Simulation summary

We ran r2SCAN + harmonic transition-state theory on Oᵢ diffusion in orthorhombic MoN [#62] (parallel to [010], the direction of highest diffusivity, in 1 bar H₂O + 1 bar H₂, treated as a dilute solid solution with no compound phases, at equilibrium O replaces one N and pushes it off its site) (remark: not checked against measurements; the defect's cell may have distorted, which slightly raises its energy; the lowest interstitial has a host atom off its site, which may take a high barrier to reach; in the undisturbed crystal it would dissolve less, bind to vacancies much more strongly and perhaps move faster; the small cell strains the saddle, raising its energy; one saddle of the network is mostly a move of host atoms, with an assumed prefactor; one hop wasn't confirmed by a DFT saddle, so a barrier may be higher; a lower path may have been missed; reaching this path from the most stable site may cost more) and found that its log10 of the permeability in atoms/(m s) (100 °C) is -57.5, its log10 of the permeability in atoms/(m s) (400 °C) is -23.0 and its log10 of the permeability in atoms/(m s) (800 °C) is -6.8.

When Re(Cd) in CdTe (net magnetization 4 μB (q = +1), 5 μB (q = 0), metastable geometry for q = +1) is calculated with r²SCAN (remark: such values missed their lab check), the emission width at 0 K (electron capture at charge +1) is 0.12 eV and the emission width at 0 K (hole capture at charge 0) is 0.09 eV.

When the reaction Hf(N(CH3)2)3Cp(g) + SiH3CH3(g) → HfSi(s) + 9/2 C2H4(g) + 3 HCN(g) + 4 H2(g) is calculated with RPBE//rev-vdW-DF2 (remark: this method missed its lab check, putting depositions too far uphill), the electronic reaction energy is 7.23 eV, the reaction free energy with each gas at 1 bar (200 °C) is -0.32 eV, the reaction free energy with each gas at 1 bar (300 °C) is -1.67 eV and the reaction free energy with each gas at 1 bar (400 °C) is -3.01 eV.

We ran HSE06 on Be(Ga) in β-Ga₂O₃ [#12] (charge +1, spin 1, on the Ga site with 4 O at a mean 1.84 Å, about C1 symmetry, nucleus: O with 1 Be at 1.79 Å and 2 Ga at 2.15 to 2.18 Å, with the most spin) (remark: a lower, rearranged state exists) and found that its isotropic ¹⁷O hyperfine coupling a is -27.9 MHz, its axial ¹⁷O hyperfine coupling b (A∥ = a + 2b) is -65.9 MHz, its quadrupole coupling eQVzz/h of ¹⁷O is -14.1 MHz, its field-gradient asymmetry η is 0.17, its net spin on the atom (in its Voronoi cell) is 0.928 electrons and its net s spin on the atom (in its PAW sphere) is 0.014 electrons.

When the Co(0001) surface carrying 4.8 adsorbed chlorine atoms per nm², with no termination before adsorption (cell area 0.63 nm²) is calculated with r2SCAN+rVV10, the number of broken back bonds in the cell is 0.

We ran LAK on r2SCAN geometries on a Zn atom (with a share of the trapped electrons; neighbours O at 1.89, 2.05 and 2.07 Å; nearest metal In at 2.46 Å; 3.06 Å from the defect) at an O vacancy holding one H (charge -1; as H on metal; the missing O was bonded to 3 Zn; nearest metals Zn at 1.7 Å, Zn at 1.7 Å, Zn at 2.8 Å, Zn at 3.1 Å and In at 3.1 Å) in indium zinc oxide (amorphous, 1 In per 2 Zn) (remark: such values missed their lab check; a learned potential made the glass; it may ionize in a larger cell; metals trap two of the electrons, and in HSE06 such forms are almost never as stable as charge +1; includes a lasting rearrangement of the glass) and found that its quadrupole coupling C_Q of ⁶⁷Zn is -25.5 MHz and its field-gradient asymmetry η is 0.61.

When the aqueous oxidation of the Si-P bond of SiH2(OH)-PH2 (a cluster model of phosphorus-doped silicon) by H2O2 with NH3 (3 extra waters included explicitly, relative to the preassociated etchant at 1 M, multistep oxidation path) is calculated with LC-ωPBE-D3(BJ)/SMD//B3LYP-D4 (remark: this method missed its lab check; the change with temperature is unreliable), the log10 of the Eyring rate per bond in s⁻¹ (80 °C, 1 mol/L of preassociated etchant) is 0.5.

When an NbOI2-type monolayer of TiOF2 (in a form with the cell's two metals shifted opposite ways, on its own relaxed lattice) is calculated with LDA (remark: not checked against measurements; the polar form is unstable), the energy relative to the polar form is -34.55 meV per 8-atom cell.

When Naᵢ in cubic Ga₇AlAs₈ [#216] (ordered structure, atoms exchanged with the bulk elements) is calculated with r2SCAN with HSE06 band edges (remark: a lower state may be missing; not checked against measurements), the formation energy with Fermi level in mid gap is 0.60 eV and the most stable charge with Fermi level in mid gap is 1 e.

When interstitial H in amorphous In2O3 (in cells of 150 atoms) (150-atom supercell, sample 3) is calculated with r²SCAN (remark: a learned potential made the glass; not checked against measurements; the RPA puts such levels lower in energy; the trap may ionise in a larger cell), the transition level below conduction band (+1/-1, between each charge's most stable site) is -1.61 eV.

When the reaction Ge-H* + AlMe3 → Ge-AlMe2* + CH4 (ligand exchange on a hydrogen-ended surface) on Ge(111) terminated by one H atom per outermost Ge atom (surface supercell of 1.25 nm²) is calculated with r2SCAN+rVV10 (remark: not checked against measurements), the activation barrier (from the adsorbed state) is 0.80 eV, the transition-state energy (relative to the separated reactants) is 0.35 eV, the reverse barrier (from the adsorbed products) is 1.45 eV and the overall barrier (largest rise from any state to a later one, desorption included) is 0.80 eV.

When the band of the Hf-O stretch of O bonded to Ge and Hf (mixed with the skeletal bend at Ge bonded to four O; one mode per cell) at the reacting site after the step Ge-O-H* + Hf(NMe2)4 → Ge-O-Hf(NMe2)3* + HNMe2 (earlier: GeCl4 binds at O-H and loses Cl as HCl, then H2O replaces the grafted group's Cl with OH, releasing HCl (three times)) on (101)-oriented alpha-cristobalite SiO₂ with 4.9 Q3 Si-OH surface sites per nm² (simulation cell of 1.6 nm²) is calculated with PBEsol (remark: not checked against measurements; the product may have lower forms; less sure, as it couples to atoms that were held), the infrared intensity (per cell, field normal to the surface) is 55 km/mol.

We ran rev-vdW-DF2//r2SCAN+rVV10 on the reaction Hf(OH)4* → Hf vacancy + Hf(OH)4(g) at a top Hf atom (originally bonded to 4 O and 3 Cl) on chlorinated monoclinic HfO2(-111), with 9.2 Cl per nm² (1.31 nm² cell) (remark: not checked against measurements; a state may be metastable; includes the strain of a crowded layer; may include a rearrangement of the surface) and found that its desorption energy of the etch product is 3.68 eV.

When a C atom (bonded to 2 C and 2 Co) of intact adsorbed dicobalt hexacarbonyl tert-butylacetylene on Ir(111), with a quarter layer of O in fcc hollows (2×2) (coverage 0.98 per nm²) is calculated with r2SCAN on r2SCAN+rVV10 geometries (remark: at best metastable, as a reacted form is lower), the Bader charge of C (ground state) is -0.14 e.

We ran r²SCAN on oxygen vacancy near the interface of (11̄00)-oriented GaN with SiO₂ (a-SiO₂, distance to interface 1: 1.5 Å, site coordination: 2 Si, EF = E_VBM(GaN), reference: O₂ molecule) (remark: one site in one model; a nearby site is lower; a lower state of another sort isn't counted; not checked against measurements) and found that its formation energy (charge +1) is 4.76 eV.

When the protonolysis reaction WCl₂I₃(g) + HI(g) → WClI₄(g) + HCl(g) is calculated with ωB97X-D3(BJ), the W-Cl distance (reacting bond in the first reactant) is 2.30 Å, the W-Cl Mayer bond order (reacting bond in the first reactant) is 1.11, the Hirshfeld charge on the W in the first reactant is 0.34 e, the H-I distance (reacting bond in the second reactant) is 1.61 Å and the H-I Mayer bond order (reacting bond in the second reactant) is 0.99.